Simulation summary

Within r²SCAN with HSE06 band edges + a polaron self-interaction correction, a K dopant on a Zr site (K_Zr) in ordered Hf₀.₅Zr₀.₅O₂ (Cmmm) is found to have a zero-phonon line for electron capture in charge state -2 of 4.20 eV, a lattice relaxation energy for electron capture by the -2 charge state of 1.44 eV, an average vibrational quantum for electron capture by a centre of charge -2 of 52 meV, a lower bound on the Huang–Rhys factor S for electron capture in charge state -2 of 27.9, a classical energy barrier to non-radiative electron capture by the defect in charge state -2 of 1.32 eV and an emission bandwidth at 300 K for electron capture by a center of charge -2 of 0.74 eV.
Within HSE06, a Rh dopant on a Cd site (Rh_Cd) in zinc-blende cadmium sulfide is found to have a zero-phonon line for electron capture in charge state +1 of 1.65 eV, a lattice relaxation energy for electron capture by the +1 charge state of 0.47 eV, an average vibrational quantum for electron capture by a centre of charge +1 of 34 meV, a lower bound on the Huang–Rhys factor S for electron capture in charge state +1 of 13.6, a classical energy barrier to non-radiative electron capture by the defect in charge state +1 of 0.73 eV and a PL peak position for radiative electron capture by the +1 charge state of 1.18 eV.
The Pd interstitial (Pdᵢ) in tetragonal ordered In₀.₅Al₀.₅P (P4̄m2) was studied in r²SCAN with HSE06 band edges (remark: a lower state may be missing), where its zero-phonon line for electron capture in charge state +1 equals 2.05 eV, its lattice relaxation energy for electron capture by the +1 charge state equals 0.33 eV and its emission bandwidth at 300 K for electron capture by a center of charge +1 equals 0.32 eV.
The Ti interstitial (Tiᵢ) in bixbyite lanthanum oxide was studied in DD-RSH-CAM (remark: a lower state may be missing; this method missed its lab check on levels), where its zero-phonon line (ZPL) for hole capture at q = +3 equals 3.83 eV, its Franck-Condon shift dFC for capture of a hole by a center of charge +3 equals 1.46 eV, its mean phonon energy of the q → q + 1 hole-capture transition with q = +3 equals 69 meV, its Huang–Rhys factor S (lower bound, hole capture, q = +3) equals 21.2, its classical activation barrier to radiationless hole capture at a centre of charge +3 equals 0.96 eV and its luminescence peak if a centre of charge +3 captures a hole radiatively equals 2.37 eV.
A Mn dopant on an Al site (Mn_Al) in cubic ordered In₀.₂₅Al₀.₇₅P (P4̄3m) (alloy with ordered site occupancies) was studied in r²SCAN with HSE06 band edges (remark: this method missed its lab check on levels), where its zero-phonon line for electron capture in charge state 0 equals 1.56 eV, its lattice relaxation energy for electron capture by the 0 charge state equals 0.26 eV, its average vibrational quantum for electron capture by a centre of charge 0 equals 36 meV, its lower bound on the Huang–Rhys factor S for electron capture in charge state 0 equals 7.2, its classical energy barrier to non-radiative electron capture by the defect in charge state 0 equals 1.66 eV and its emission bandwidth at 300 K for electron capture by a center of charge 0 equals 0.29 eV.
Within DD-RSH-CAM, a B dopant on a Sc site (B_Sc) in monoclinic ordered Sc₀.₁₂₅Al₀.₈₇₅N (Cm) (alloy with ordered site occupancies) is found to have a zero-phonon line for electron capture in charge state +1 of 4.45 eV, a lattice relaxation energy for electron capture by the +1 charge state of 1.39 eV, an average vibrational quantum for electron capture by a centre of charge +1 of 63 meV, a lower bound on the Huang–Rhys factor S for electron capture in charge state +1 of 22.1, a classical energy barrier to non-radiative electron capture by the defect in charge state +1 of 1.69 eV and a PL peak position for radiative electron capture by the +1 charge state of 3.06 eV.
Within r²SCAN with HSE06 band edges, an Ag dopant on a Ti site (Ag_Ti) in rhombohedral ordered PbZr₀.₅Ti₀.₅O₃ (R3m) (remark: a charge may not be stable) is found to have a zero-phonon line for electron capture in charge state -2 of 2.26 eV, a lattice relaxation energy for electron capture by the -2 charge state of 1.12 eV, an average vibrational quantum for electron capture by a centre of charge -2 of 46 meV, a classical energy barrier to non-radiative electron capture by the defect in charge state -2 of 0.29 eV and an emission bandwidth at 300 K for electron capture by a center of charge -2 of 0.64 eV.
Interstitial C in rhombohedral Bi2Se3 (R-3m) was studied in DD-RSH-CAM (remark: a lower state may be missing; this method missed its lab check on levels), where its zero-phonon line (ZPL) for hole capture at q = +3 equals 0.45 eV, its Franck-Condon shift dFC for capture of a hole by a center of charge +3 equals 0.32 eV, its mean phonon energy of the q → q + 1 hole-capture transition with q = +3 equals 25 meV, its Huang–Rhys factor S (lower bound, hole capture, q = +3) equals 12.6 and its classical activation barrier to radiationless hole capture at a centre of charge +3 equals 0.01 eV.
A W dopant on a Zn site (W_Zn) in orthorhombic ordered Mg₀.₅Zn₀.₅O (Pmc2₁) (alloy with ordered site occupancies) was studied in DD-RSH-CAM, where its zero-phonon line (ZPL) for hole capture at q = +2 equals 3.08 eV, its Franck-Condon shift dFC for capture of a hole by a center of charge +2 equals 1.27 eV, its mean phonon energy of the q → q + 1 hole-capture transition with q = +2 equals 81 meV, its Huang–Rhys factor S (lower bound, hole capture, q = +2) equals 15.7, its classical activation barrier to radiationless hole capture at a centre of charge +2 equals 0.64 eV and its luminescence peak if a centre of charge +2 captures a hole radiatively equals 1.81 eV.
Within HSE06, the Ru interstitial (Ruᵢ) in rock-salt lead selenide (remark: a lower state may be missing; a charge may not be stable; this method missed its lab check on levels) is found to have a zero-phonon line for electron capture in charge state +2 of 0.53 eV, a lattice relaxation energy for electron capture by the +2 charge state of 0.40 eV, an average vibrational quantum for electron capture by a centre of charge +2 of 15 meV, a lower bound on the Huang–Rhys factor S for electron capture in charge state +2 of 27.8 and a classical energy barrier to non-radiative electron capture by the defect in charge state +2 of 0.01 eV.
A Cd dopant on a Si site (Cd_Si) in orthorhombic silicon carbodiimide nitride (Si₂CN₄) (Aea2) was studied in r²SCAN with HSE06 band edges + a polaron self-interaction correction, where its zero-phonon line for electron capture in charge state -1 equals 3.48 eV, its lattice relaxation energy for electron capture by the -1 charge state equals 0.66 eV, its average vibrational quantum for electron capture by a centre of charge -1 equals 88 meV, its lower bound on the Huang–Rhys factor S for electron capture in charge state -1 equals 7.6, its classical energy barrier to non-radiative electron capture by the defect in charge state -1 equals 2.98 eV and its emission bandwidth at 300 K for electron capture by a center of charge -1 equals 0.59 eV.
A Pd dopant on a Mg site (Pd_Mg) in tetragonal ordered Mg₀.₅Zn₀.₅Se (P4̄m2) (alloy with ordered site occupancies) was studied in r²SCAN+rVV10 with HSE06 band edges, where its zero-phonon line (ZPL) for hole capture at q = -1 equals 1.73 eV, its Franck-Condon shift dFC for capture of a hole by a center of charge -1 equals 0.26 eV, its mean phonon energy of the q → q + 1 hole-capture transition with q = -1 equals 24 meV, its Huang–Rhys factor S (lower bound, hole capture, q = -1) equals 10.9, its classical activation barrier to radiationless hole capture at a centre of charge -1 equals 2.04 eV and its emission linewidth at 300 K for hole capture by the -1 charge state equals 0.29 eV.
A Sn dopant on a S site (Sn_S) in galena (lead sulfide) was studied in r²SCAN+rVV10 with HSE06 band edges (remark: a lower state may be missing; a charge may not be stable; this method missed its lab check on levels), where its zero-phonon line for electron capture in charge state -1 equals 0.43 eV.
A Ru dopant on a Sb site (Ru_Sb) in monoclinic BiSbTe₃ (P2/m) (alloy with ordered site occupancies) was studied in r²SCAN+rVV10 with HSE06 band edges (remark: an unsure finite-size correction; this method missed its lab check on levels), where its zero-phonon line for electron capture in charge state 0 equals 0.45 eV, its lattice relaxation energy for electron capture by the 0 charge state equals 0.07 eV and its emission bandwidth at 300 K for electron capture by a center of charge 0 equals 0.14 eV.
Within r²SCAN+rVV10 with HSE06 band edges, interstitial W in Ge4Se3S (P-1) (an ordered alloy) (remark: a lower state may be missing; a charge may not be stable) is found to have a zero-phonon line for electron capture in charge state +1 of 0.83 eV.
C on Al's site in Al2SbAs (P-4m2) (an ordered alloy) was studied in DD-RSH-CAM (remark: this method missed its lab check on levels), where its zero-phonon line (ZPL) for hole capture at q = 0 equals 0.86 eV, its Franck-Condon shift dFC for capture of a hole by a center of charge 0 equals 0.16 eV, its mean phonon energy of the q → q + 1 hole-capture transition with q = 0 equals 31 meV, its Huang–Rhys factor S (lower bound, hole capture, q = 0) equals 5.2, its classical activation barrier to radiationless hole capture at a centre of charge 0 equals 0.75 eV and its luminescence peak if a centre of charge 0 captures a hole radiatively equals 0.70 eV.
A Cd dopant on an Al site (Cd_Al) in cubic ordered AlSb₀.₁₂₅As₀.₈₇₅ (F4̄3m) (ordered-alloy host, Wyckoff position 16e, coordinated by 3 As and 1 Sb (mean bond length 2.49 Å)) was studied in HSE06 (remark: not checked against measurements), where its zero-phonon line for electron capture in charge state 0 equals 0.92 eV, its lattice relaxation energy for electron capture by the 0 charge state equals 0.19 eV, its average vibrational quantum for electron capture by a centre of charge 0 equals 35 meV, its lower bound on the Huang–Rhys factor S for electron capture in charge state 0 equals 5.5, its classical energy barrier to non-radiative electron capture by the defect in charge state 0 equals 0.70 eV and its PL peak position for radiative electron capture by the 0 charge state equals 0.73 eV.
A W dopant on a Zn site (W_Zn) in cubic ordered Mg₀.₂₅Zn₀.₇₅Se (P4̄3m) (alloy with ordered site occupancies) was studied in DD-RSH-CAM, where its zero-phonon line for electron capture in charge state +2 equals 1.87 eV, its lattice relaxation energy for electron capture by the +2 charge state equals 0.43 eV, its average vibrational quantum for electron capture by a centre of charge +2 equals 25 meV, its lower bound on the Huang–Rhys factor S for electron capture in charge state +2 equals 17.2, its classical energy barrier to non-radiative electron capture by the defect in charge state +2 equals 1.21 eV and its PL peak position for radiative electron capture by the +2 charge state equals 1.44 eV.